Within EAM (force field), Pd7Cu2 [C2/m] is found to have a mean atomic volume of 14.2 A^3/atom.